Calculated properties

2×1-reconstructed clean Si(001) surface at +3.0% biaxial in-plane strain, reaction Te (adatom) + Si (top layer) → Te (top layer) + Si (adatom) (incorporation of an adatom), 2.51 nm² surface cell | r2SCAN+rVV10 (remark: not checked against measurements; includes a rearrangement of the surface) | incorporation energy (negative if favourable): 0.50 eV